First-principles data

DFT-HSE06 predicts that the (0 1 0) surface plane of orthorhombic BaCaSi (barium calcium silicide) (#62) (12.5 Å thick film) has a calculated minimum direct band gap of 0.647 eV. OFR2 gives Mo substituting for Ti in Ti2NbSn (P4/mmm) (1 in 16) (remark: doubtful: it includes the strain energy of another functional's geometry) a substitution energy E<sub>sub</sub> of 0.52 eV. DFT-HSE06 gives a (11-20)-oriented rhombohedral Na<sub>5</sub>HCl<sub>4</sub> surface (#166) (3.9 Å thick film) a surface energy of 0.27 J m-2. DFT-r2SCAN predicts that zirconium substituting for niobium in tetragonal CaNb<sub>2</sub>Ru<sub>3</sub> intermetallic (#123) (1 out of 8) has an a of 3.197 Å, a cell length c of 10.19 Å, a mean distance between the dopant and its 8 nearest neighbours of 2.748 Å and an atomic volume change ΔΩ/Ω<sub>0</sub> of 0.729 %. DFT-PBEsol gives trigonal PdNi<sub>2</sub>Au<sub>3</sub>Sn<sub>6</sub> intermetallic (#164) a C33 of 171.7 GPa, a C44 of 54.34 GPa, a Poisson's ratio (Voigt–Reuss–Hill average) of 0.358, an aggregate compressional wave velocity V<sub>P</sub> of 3.836 km/s, a speed of sound (shear waves, polycrystal) of 1.803 km/s and a Debye temperature from elastic constants of 223.4 K. DFT (LDA) gives a neutral oxygen monovacancy (site 2 of 3) in monoclinic AgGeAsO<sub>5</sub> (#15) (32-atom cell, chemical potentials of the pure elements) (remark: doubtful: it includes the strain energy of another functional's geometry) a ΔE<sub>f</sub> of 2.00 eV. DFT-PBEsol predicts that Ti substituting for Cd in CdCN2 (R-3m) (1 in 16) has a substitution energy E<sub>sub</sub> of -1.55 eV. DFT-r2SCAN gives tetragonal Ti<sub>2</sub>Co<sub>2</sub>Cu intermetallic (#127) an a of 6.747 Å, a cell length c of 2.846 Å, a crystal density of 7.106 g/cm3, an average nearest-neighbor distance ⟨d<sub>NN</sub>⟩ of 2.426 Å and a mean nearest-neighbour (NN) distance of titanium for a coordination number of 6 of 2.448 Å. DFT (LDA) gives tetragonal Pt<sub>4</sub>NiAg intermetallic (#123) a net spin moment of 0.21 μB/atom. DFT (LDA) gives hexagonal Mg<sub>6</sub>CuGa<sub>2</sub> intermetallic (#189) a density of states N(E) averaged over approximately E<sub>F</sub> ± 0.4 eV of 0.381 states/eV per atom. DFT (LDA) predicts that cubic AuInSn intermetallic (#216) has a density of states N(E) averaged over approximately E<sub>F</sub> ± 0.2 eV of 0.338 states/eV per atom, a ⟨v<sub>F</sub>⟩ of 10.95 10⁵ m/s, a VRH shear modulus G of 17.68 GPa, a Young's modulus (Voigt–Reuss–Hill average) of 49.59 GPa, a C11 of 110.7 GPa and a C12 of 72.11 GPa. WC gives monoclinic Mg<sub>2</sub>Au<sub>9</sub> intermetallic (#12) a density of states N(E) averaged over approximately E<sub>F</sub> ± 0.4 eV of 0.247 states/eV per atom. DFT-PBEsol gives the (010) surface of RuNiCu (Imm2) (5.4 Å film) a net spin moment of 0.46 μB/atom. DFT-HSE06 gives the (1 0 0) surface plane of tetragonal SrMgPt<sub>2</sub>Sn intermetallic (#119) (8.7 Å thick film) (remark: doubtful: it includes the strain energy of another functional's geometry) a surface energy of 0.98 J m-2. r2SCAN-L predicts that tetragonal CaMgGa<sub>3</sub> intermetallic (#119) has a density of states N(E) averaged over approximately E<sub>F</sub> ± 0.2 eV of 0.233 states/eV per atom. DFT-PBEsol predicts that a neutral cobalt monovacancy in tetragonal RuRh<sub>2</sub>Co intermetallic (#123) (32-atom simulation cell) has a density of states N(E) averaged over approximately E<sub>F</sub> ± 0.4 eV of 1.245 states/eV per atom, a spin polarization P close to the Fermi level of -16.83 %, a total magnetization of the cell of 13.48 μ_B and a largest local magnetic moment (spin contribution) of 1.671 μ_B.